Calculated properties

## triclinic Li6 P2 Se5 Te3 (P1)
DFT (r2SCAN) results
remark: doubtful
mean electron mass: 1.03 m_e

## monoclinic C3 La5 Se3 Y1 (Cm)
hybrid DFT (HSE06) results
mean electron mass: 0.36 m_e

## RbMgAs (P4/nmm)
DFT (r2SCAN) results
mean electron mass: 0.16 m_e

## monoclinic ordered HgSe<sub>0.75</sub>S<sub>0.25</sub> (Pm)
r2SCAN+D3(BJ) results
mean electron mass: 0.33 m_e